CuAl$_3$ (010) surface (R$\bar{3}$m), film 8.4 angstroms in thickness by PBE (remark: doubtful: it includes the strain energy of another functional's geometry) -> surface energy 0.98 J/m²
Au3AsS3 (R3c), Zn substituting for As, 1 in 4 by PBE (remark: doubtful: it includes the strain energy of another functional's geometry) -> substitution energy 0.43 eV
Co2ZnSn (P4/mmm) by PBEsol -> net moment 0.08 μB per atom
LaGeSn (100) surface (I$\bar{4}$m2), film 4.3 angstroms in thickness by LDA (remark: doubtful: it includes the strain energy of another functional's geometry) -> surface energy 0.82 J/m²
KRb3SeS4 (R3m, no. 160) by MACE-MPA-0 (machine-learned potential) -> volume 35.1 Å³ per atom
rhodium metal (111) surface (Fm$\bar{3}$m), film 4.4 angstroms in thickness by WC -> density of states within about 0.2 eV of the Fermi level 1.851 states/eV per atom
Cr$_2$SeTe (P$\bar{3}$m1), neutral Te on the Se site (TeSe), 32-atom cell, μ$_i$ = μ$_i$(pure element) by PET-OMat-S (machine-learned potential) -> defect formation energy 0.45 eV
SnSiO4 (C2221) by HSE06 -> calculated widest gap near the Fermi level 4.714 eV, calculated gap between filled and empty levels 4.714 eV
Zn$_5$S$_3$Se$_2$ (Cm) by PBEsol -> lattice constant a 6.688 Å, lattice constant b 3.862 Å, lattice constant c 15.97 Å
rock-salt zirconium mononitride (001) surface (Fm$\bar{3}$m), film 6.8 angstroms in thickness by LDA -> work function 2.65 eV [experimental value: ZrN (Fm-3m): work function 3.9 eV]
VCr2O6 (P42/mnm), (001) surface, 4.3 Å film by RPBE (remark: doubtful: it includes the strain energy of another functional's geometry) -> surface energy 1.57 J/m²
Ge$_4$SSe$_2$Te (R3m), neutral Ge vacancy (VGe) (site 4 of 4), 32-atom cell, μ$_i$ = μ$_i$(pure element) by optB88-vdW (remark: doubtful: it includes the strain energy of another functional's geometry) -> defect formation energy 0.85 eV
ZrCuSiAs (P4/nmm), Ni substitutional on Si (NiSi), 12.5% Ni-doped by PBEsol -> density of states within about 0.4 eV of the Fermi level 0.255 states/eV per atom
RbYCdAs$_2$ (010) surface (Cmc2$_1$), film 7.5 angstroms in thickness by PBE -> ionization potential 3.37 eV
Sc3CoC4 (Immm), (010) surface, 8.6 Å film by PBE -> calculated band gap 0.00 eV [experimental value: bulk Sc3CoC4 (Immm): band gap 0 eV (a metal, no gap)]
Bi, (11-20) film, about 9 Å thick, with In for the outermost Bi by PBEsol -> work function 4.08 eV